Computed values

tetragonal Al2BaGaSi in No. 107 was studied in MS2 (remark: doubtful: it includes the strain energy of another functional's geometry), where its energy of mixing from BaGa3Si and BaAl3Si in the I4mm structure equals 0.237 meV/atom.